Calculated properties

Task: estimate the r2SCAN result for Pd$_{3}$AgZn$_{12}$ (P4/mmm, tetragonal).
Answer: 400–700 nm absorption cross section per volume of a sphere in water in the small-particle limit 20 μm²/μm³ and 700–1350 nm absorption cross section per volume of a sphere in water in the small-particle limit 2.5 μm²/μm³

Task: estimate the r2SCAN + SOC result for K6OCl4 (R-3c).
Answer: r2SCAN gap with SOC 2.40 eV

Task: estimate the r2SCAN result for Sn2TaNbS4 (P-6m2).
Answer: elastic stiffness C11 161 GPa, elastic stiffness C12 52.6 GPa, elastic stiffness C13 21.1 GPa, elastic stiffness C33 190 GPa and elastic stiffness C44 11.7 GPa

Q: What does r2SCAN give for Tl2Ra2Cu2HgO8 (I4mm)?
A: The absolute value of the spin moment μ$_{S}$ at the Cu site (SOC included) is 0.50 Bohr magnetons.